Computed values

With r2SCAN+rVV10, we obtain for Ga_{Si} in monoclinic BaO8P2Si [C2/m] (substitution level 1/4) a calculated largest energy gap near the Fermi level of 6.015 eV and a calculated highest occupied to lowest unoccupied eigenvalue gap of 0.000 eV.
Calculations on the (11-20) surface of MgY2GeO6 [R-3] (10.8 Å film) with HISS yield a calculated direct band gap of 5.876 eV.
Calculations on a tetragonal MgPd2Sc3(110) slab [P4/mmm] (slab thickness = 9.5 Å) with PBEsol yield a surface formation energy of 1.3 J m⁻².
Calculations on BaY3Ru [Pmma] with PBEsol+DMFT yield a largest long-lived d-shell local moment in the paramagnetic state of 0.025 μ_B, a largest instantaneous d-shell magnetic moment of 1.447 μ_B and a quasiparticle mass renormalisation of 1.010.
With HSE12s, we obtain for a (001) film of Mg2Pd4Sn3 (about 9 Å thick ({0001} on the underlying hexagonal axes), with Ga for the outermost Sn) a workfunction of 4.6 eV.
With r2SCAN+SOC, we obtain for hexagonal C2GaTa4Zn [P-6m2] a DOS within ~0.2 eV of E_F of 0.349 states/eV per atom.
Calculations on BaAl2S4 [Cccm] with PET-MAD-S 1.6 (machine-learned potential) yield an E_f of -1.8 eV atom⁻¹.
With HISS, we obtain for a rhombohedral Co4Ga3Mg(11-20) slab [R-3m] (slab thickness = 10.1 Å) (remark: doubtful: it includes the strain energy of another functional's geometry) a surface formation energy of 2.2 J m⁻².
With HSE06, we obtain for neutral Co_{V} (next to 1 Co and 13 V) in tetragonal CoV8 [I4/mmm] (calculated in a cell of 27 atoms) a DOS within ~0.4 eV of E_F of 0.677 states/eV per atom.
Calculations on the (11-20) surface of Sr2CN2F2 [P-3m1] (10.0 Å film) with HSE06 yield a calculated direct band gap of 3.717 eV.
Calculations on a neutral C interstitial in Ba8Bi5Te [I-4] (28-atom cell) with r2SCAN (remark: doubtful: the average over energy may be far from the value at the Fermi level itself, and can even change the other way) yield a DOS within ~0.4 eV of E_F of 0.369 states/eV per atom.
Calculations on a monoclinic Au3SbSn2(010) slab [C2/c] (slab thickness = 8.5 Å) with r2SCAN+D3(BJ)-ATM yield a workfunction of 4.5 eV.
With r2SCAN, we obtain for an orthorhombic GaMgPd(100) slab [Pnma] (slab thickness = 8.7 Å) a surface formation energy of 1.2 J m⁻².
Calculations on neutral Si_{i} in orthorhombic Ge5Si3 [Amm2] (Ge-rich case, periodic cell with 48 atoms) with LDA (remark: doubtful: it includes the strain energy of another functional's geometry) yield an E_form of 3.2 eV.
With HSE06, we obtain for neutral Th_{Pd} in tetragonal InPd2Th2 [P4/mbm] (calculated in a cell of 30 atoms) a DOS within ~0.4 eV of E_F of 0.566 states/eV per atom.
With r2SCAN+rVV10, we obtain for neutral V_{Fe} in tetragonal Ba3Fe2O5Te [P4/mmm] (calculated in a cell of 33 atoms) (remark: not the ground state) a DOS within ~0.4 eV of E_F of 0.221 states/eV per atom, a degree of spin polarisation around E_F of -14.38 %, a total spin moment m_s of the cell of 23.39 μ_B and a maximum spin magnetic moment on a single atom of 3.839 μ_B.